Formula & Symmetry & System & Functional & Remark & Result \\
\hline
(0001)-oriented AlN with three-quarters of a monolayer of fluorine atoms, referenced to the topmost aluminum layer & - & C atom (bonded to H and 2 C) of intact adsorbed acetylacetone (enol), surface coverage 1.00 nm⁻² & r2SCAN ΔSCF on r2SCAN+rVV10 geometries & its lab check passed, but had no case like this; the slab has an unscreened polarization field; the slab's own field lowers the top's lines by roughly 0.55 eV against the substrate's; a bond of the surface opens & binding energy Eb of the carbon 1s level with respect to the vacuum level of the surface without adsorbates (calibrated to one measured line) 290.87 eV \\
F interstitial in 3:2:1 (In:Ga:Zn) amorphous In-Ga-Zn oxide & - & site-averaged value & HSE06 (relaxed in HSE06) & a learned potential made the glass; not checked against measurements; a lower hop is often missed; one hop doesn't show how mobile it is & minimum single-hop activation energy for F migration, q = -1 0.97 eV \\
PtAl2 & Fm-3m & Ir migration by the vacancy mechanism, on Al's site, paired with a vacancy of Al & optB86b-vdW on r2SCAN geometries & the same calculation in r2SCAN missed its lab check & Q at fixed vacancy concentration 1.07 eV \\
amorphous In-Ga oxide (In:Ga = 1:5) & - & O atom (bonded to 3 Ga; 3.86 Å from the defect) at interstitial H (charge +1; as a hydroxyl; nearest metals Ga at 2.5 Å, In at 2.6 Å, Ga at 2.6 Å, Ga at 2.7 Å and In at 2.8 Å) & DFT-r2SCAN & such values missed their lab check; a learned potential made the glass & NQCC C_Q for ¹⁷O 6.06 MHz; EFG asymmetry parameter η 0.40 \\
rutile GeO2 & - & iridium atom occupying a germanium lattice site, overall spin moment 1 μB when the defect charge is 0, 0 μB when it is -1 & HISS & this method missed its lab check & ε(0/-) − Ev 3.30 eV; Ec − ε(0/-) 1.74 eV \\
GeS2 (amorphous) & - & reaction S-S + H2O → S-OH + H-S of one molecule with one S-S bond, representative 2.06 Å S–S bond, attacked S with 1 S + 1 Ge neighbours, leaving S with 1 S + 1 Ge at 102° to the bond & PBE0-D3(BJ) on r2SCAN+rVV10 geometries & a learned potential made the glass & calculated Γ-point band gap of the cell before the molecule is introduced 2.72 eV; calculated Eg (supercell, Γ, pre-reaction complex) 2.81 eV; calculated zone-centre energy gap of the cell at the product geometry 2.70 eV \\
monoclinic HfO2 & - & complex of a carbon atom occupying an oxygen lattice site and a lanthanum atom occupying a hafnium lattice site, charge -2, spin 1/2, on the O site with 4 Hf at a mean 2.20 Å, about C1 symmetry, nucleus: La with 6 O at 2.25 to 2.46 Å and 1 C at 2.37 Å, part of the defect, 2.37 Å from the atom with the most spin & DFT-HSE06 & the isotropic part lacks core polarization & smallest-magnitude principal value of the HFC tensor A(¹³⁹La) 259 MHz; lanthanum-139 principal hyperfine constant A2 (second largest in magnitude) 260 MHz; largest-magnitude principal value of the ¹³⁹La hyperfine tensor 474 MHz \\
WSi2 & #139 & vacancy-mediated migration of iron, on the W sublattice, in a pair with one W vacancy & PBEsol on r2SCAN geometries & not checked against measurements; may not be converged with the cell's size & solute–vacancy binding energy (positive = attractive) 0.14 eV \\
Ar at the Σ5 (310)/[001] symmetric tilt GB in body-centred cubic Mo & - & most stable interstitial segregation site, A = 0.78 nm² per solute atom & DFT-r2SCAN & this method missed its lab check & solute segregation energy, referenced to a substitutional site in bulk Mo (negative values favour segregation) -0.59 eV \\
wurtzite Al0.86B0.14N(0001) thin-film capacitor with its top and bottom Al(111) electrodes shorted together & - & 8-cation-layer monodomain film, zigzag-chain ordering of the minority cation, abrupt interfaces, face-centered cubic aluminum strained to match & r2SCAN+rVV10 & this method missed its lab check; the electrode is strained by up to 5.2%; an electrode reconstructed; includes any change in the interface's bonding & ferroelectric modulation of the electron barrier height (polarisation away from minus towards the electrode) -0.04 eV; effective screening length λ -0.001 Å \\
clean InP(110) & - & surface In atom (bonded to 3 P, and to N of the adsorbate; 0.3 Å below the adsorbate-free surface's top heavy atom; one of 2 alike) beside the adsorbed product of the step N2H4 → NHNH2* + H* (N2H4 dissociates at a bond to H), surface coverage 0.68 nm⁻² & HSE06 ΔSCF on r2SCAN+rVV10 geometries & its lab check passed, but had no case like this; the product may have lower forms & XPS chemical shift of In 3d5/2 from the substrate component -0.10 eV \\
cubic SrTiO3 (Pm-3m) with Cl on 4.17% of the O sites (2.1×10²¹ cm⁻³) & - & periodic array of neutral dopants, at the undoped r2SCAN lattice, no spin-orbit coupling & HSE06 on r2SCAN geometries & this method missed its lab check; forms that distort the whole host were lower & calculated Δ(EC − EV) on doping for the host-like band edges 0.055 eV \\
adsorbed NH3 on the ruthenium (0001) surface already bearing 1.9 methylcyclopentadienyl groups per square nanometer & - & A = 1.59 nm² & rev-vdW-DF2 & - & q_Bader(ads) 0.09 e; ΔΦ (after minus before adsorption) -0.30 eV; highest harmonic vibrational frequency of the adsorbate 3424 cm-1 \\
reaction SiH2I2* → SiH2I* + I* on Si-terminated IrSi(011) (axes b < a < c) precovered with 4.4 PF3 per nm² & - & A = 1.57 nm² & RPBE//rev-vdW-DF2 & the reactant is unbound in this method, so this means little & activation barrier relative to the adsorbed reactant 2.59 eV \\
CuAu-I ordered GaInAs2 & - & complex of a tin atom occupying an indium lattice site and an indium monovacancy, alternating In and Ga (001) planes (real alloy largely random), charge state -2 & DFT-r2SCAN & - & average net Bader charge of 2 indium atoms at a distance of 4.5 Å from the defect centre 0.68 e; atoms-in-molecules (AIM) charge of one arsenic atom 4.5 Å from the defect's center -0.69 e; average net Bader charge of 4 gallium atoms at a distance of 5.3 Å from the defect centre 0.64 e; atoms-in-molecules (AIM) charge of one indium atom 6.0 Å from the defect's center 0.68 e \\
cyclo-C(CH2CH3)CH2CH2CHCH adsorbed on Rh(100) & - & - & r2SCAN+rVV10//rev-vdW-DF2 & the same calculation in rev-vdW-DF2 missed its lab check & formation energy (reference species: CH4(g), H2(g)) 4.81 eV \\
the gas-phase dissociative ionization e⁻ + SbH(iPr)2 → Sb(iPr)2 + H⁺ + 2 e⁻ & - & - & CCSD(T)//ωB97X-D3(BJ) & not checked against measurements & reaction threshold energy from thermochemistry at 0 K 16.42 eV \\
ZrHfO4 & #7 & iron atom occupying a hafnium lattice site, total spin moment of 4 μB in the +2 charge state and 5 μB in the +1 charge state, with a metastable structure in the +2 charge state & HISS & the same atoms are lower as another defect; may be a broken-symmetry spin state; the spin is unsure & mass-weighted atomic displacement between the relaxed +2 and +1 charge states 3.41 amu^½ Å; maximum ionic displacement between the +2 and +1 charge states 0.17 Å \\
AlH(N(CH3)3)* decomposition to AlH* and N(CH3)3* on the aluminum-terminated (100) surface of NiAl & - & - & optB88-vdW//rev-vdW-DF2 & the same calculation in rev-vdW-DF2 missed its lab check; only an estimate, as no saddle converged & activation barrier relative to the adsorbed reactant 0.85 eV \\
gas-phase abstraction Sc(MeCp)3 + OH → Sc(cyclo[C(CH2)CHCHCHCH])(MeCp)2 + H2O & - & - & transition-state theory with Eckart tunneling on PBE0-D3(BJ)//ωB97X-D3(BJ) & not checked against measurements; in ωB97M-V at 300 °C it's limited by collisions, so only an upper bound; overstated, as the saddle lies below the reactants & decadic logarithm of the reaction rate constant in cm³ per molecule per second at 100 °C in the high-pressure limit -9.3; decadic logarithm of the reaction rate constant in cm³ per molecule per second at 200 °C in the high-pressure limit -9.2; decadic logarithm of the reaction rate constant in cm³ per molecule per second at 300 °C in the high-pressure limit -9.2; decadic logarithm of the reaction rate constant in cm³ per molecule per second at 400 °C in the high-pressure limit -9.1 \\
ZrSi2 & #63 & freestanding [100]-oriented nanowire, 0.42 nm in diameter,, ZrSi2 per period, 3 atoms in total & DFT-r2SCAN & magnetic here, unlike the bulk, perhaps spuriously & mean change in bond length after relaxation, relative to the as-cut structure -8.9 %; greatest width of the nanowire between atomic centres 2.7 Å \\
splitting of surface-bound Ta(CH3)2(NH)Cl2 into surface-bound Ta(CH3)2Cl2 and NH on the nitrogen-terminated (10-11) face of the epsilon phase of TaN & - & - & optB88-vdW//rev-vdW-DF2 & the same calculation in rev-vdW-DF2 missed its lab check; the barrier may be far too high, as the path may not begin at the reactant's lowest pose; only an estimate, as no saddle converged & activation barrier relative to the adsorbed reactant 0.61 eV \\
amorphous In-Ga-Zn oxide (In:Ga:Zn = 1:4:1) & - & O atom (bonded to 3 Ga; to 3 Ga and 1 Zn without the defect; 1.65 Å from the defect) at interstitial H (charge -1; as a hydroxyl; nearest metals Ga at 2.3 Å, Ga at 2.5 Å, Ga at 2.5 Å, Ga at 2.6 Å and Ga at 2.7 Å) & HSE06 on r2SCAN geometries & such values missed their lab check; a learned potential made the glass; it may ionize in a larger cell; metals trap two of the electrons, and in HSE06 such forms are almost never as stable as charge +1 & NQCC C_Q for ¹⁷O 3.97 MHz \\
β-Ga2O3 & C2/m & interstitial As, charge +5, no free-carrier scattering, 1e20 defects/cm³, axes b < c < a & r2SCAN + T-matrix and Boltzmann transport & this method missed its lab check on dopants that give free carriers; the defect's scattering is probably a little low & a-axis phonon thermal conductivity at 300 K 9.59 W m-1 K-1; lattice thermal conductivity along the b axis at 300 K 13.2 W m-1 K-1; lattice contribution to the thermal conductivity normal to both the a and b axes at 300 K 11.9 W m-1 K-1 \\
gas-phase dissociative ionization e⁻ + BMe3(SMe2) → BMe3⁺ + Me2S + 2 e⁻ & - & - & PBE0-D3(BJ)//ωB97X-D3(BJ) & not checked against measurements & reaction threshold energy from thermochemistry at 0 K 9.98 eV \\
otherwise clean InN(10-10) & - & reaction SiH3* → SiH2* + H* (decomposition of an adsorbed fragment; the group's H moves to a surface N atom that is two bonds from its site, and its Si atom bonds to a surface In atom that is three or more bonds from its site) at two bonded surface atoms (In-H and N-SiH3), 1.61 nm² cell & rev-vdW-DF2//r2SCAN+rVV10 & not checked against measurements & ΔEr (product at best site found) -1.06 eV \\
amorphous SiO2 film on amorphous InGaZnO4 & - & O atom (bonded to 1 Si at 1.63 Å and 2 In at 2.19 to 2.44 Å; 3.4 Å from the defect's centre; 1.8 Å into the amorphous InGaZnO4 from the interface) at an O vacancy with added N (charge -1; 1.3 Å into the amorphous InGaZnO4 from the interface) in a stack & DFT-HSE06 & one small model of the interface & ground-state IAO charge of O -0.92 e \\
ZrN & Fm-3m & dissolved In, rich limits set by the pure elements or spontaneous vacancies, ignoring other compounds & PBEsol on r2SCAN geometries & not checked against measurements & equilibrium Ea for interstitial diffusion from the ground-state site, Zr-rich 10.10 eV; equilibrium Ea for interstitial diffusion from the ground-state site, N-rich 13.07 eV \\
bare a-Al2O3 surface & - & C atom (in CH3; bonded to 3 H, and to Al of the surface) of reacted GaMe3 (split into C2H6Ga (on O) and CH3 (on Al)), surface coverage 0.90 nm⁻² & PBEsol ΔSCF on r2SCAN+rVV10 geometries & its lab check passed, but had no case like this; one small patch, and a learned potential made the glass; other products may be lower & binding energy Eb of the carbon 1s level with respect to the vacuum level of the surface without adsorbates (calibrated to one measured line) 288.89 eV \\
t-phase Hf0.5Zr0.5O2 (space group P42/nmc) with 6.25 cation% Sr and 12.5 cation% Ta & - & 0 GPa, Hf13Zr13Ta4Sr2O64 quasirandom supercell, single configuration & HSE06 on r2SCAN+rVV10 geometries & not checked against measurements; the tetragonal cell is distorted, and is tetragonal only on average & highest occupied state relative to that of the ferroelectric Pca2_1 phase (anion alignment) 0.10 eV; conduction band minimum relative to that of the polar Pca21 phase (aligned at the anions) 0.05 eV \\
α-cristobalite SiO2(101) with 4.9 single silanols per nm² & - & band of the Si-O stretch of OH bonded to Si (mixed with the motion of the slab's own bonds; bend of OH bonded to Si; the higher in wavenumber of 2 such; 2 modes per cell) at the reacting site before the step O-MoCl4* + BEt3 → O-MoEtCl3* + BEt2Cl (earlier: MoCl5 binds at O-H and loses Cl as HCl), 1.6 nm² cell & r2SCAN+rVV10 & - & bond length averaged over the stretching bonds 1.623 Å; bond-projected interatomic force constant in Cartesian coordinates 27.1 eV/Å²; contribution of the assigned motion to the band 50 % \\
a-GaZnO (Ga:Zn = 2:1) & - & O atom (bonded to 2 Ga and 1 Zn; 3.64 Å from the defect) at interstitial H (charge +1; as a hydroxyl; nearest metals Ga at 2.5 Å, Zn at 2.6 Å, Ga at 3.2 Å, Zn at 3.3 Å and Ga at 3.3 Å) & LAK on r2SCAN geometries & such values missed their lab check; a learned potential made the glass; includes a lasting rearrangement of the glass & NQCC C_Q for ¹⁷O 3.89 MHz \\